Calculated properties

| formula | space group | system | functional | remark | result |
|---|---|---|---|---|---|
| In3GaTeSe3 | P3m1 | -1.2% biaxial strain in the (0001) plane | DFT-HSE06 | - | computed energy gap 0.83 eV |
| V2Te3 | R-3 | -1% biaxial strain in the (0001) plane | DFT-PBE | - | magnetic moment 0.80 μB/atom |
| InFeO3 | Pm-3m | - | DFT-r2SCAN | - | mean density of states in a window of roughly ±0.2 eV centred on E_F 0.436 states/eV per atom; spin polarization near the Fermi level -28.92 %; maximum spin magnetic moment on a single atom 3.203 Bohr magnetons |
| Ta7W | Im-3m | - | EAM (force field) | without LO-TO splitting | ω_max(Γ) 176 cm^-1 |
| ferric sulfide | R-3c | ε_[0001] = +1.5%, uniaxial | PET-MAD-S 1.6 (machine-learned potential) | - | E(ε) − E(0) 0.957 meV atom⁻¹; stress along the uniaxial loading direction (positive for tension) 1.459 GPa |
| Ge2SnTiO6 | P4/mmm | - | mBJ | doubtful | m_e* 0.49 m_e |
| W6Mo | Fmmm | - | DFT-PBEsol | - | distance from W to its farthest first-shell neighbor 2.735 Å |
| SrAl2B2S7 | R32 | - | DFT-r2SCAN | - | ρ 2.005 g/cc; average nearest-neighbor distance ⟨d_NN⟩ 1.992 Å; unit-cell parameter a 6.003 Å; c lattice constant 30.86 Å; average S-site bond length (first coordination sphere) 1.894 Å |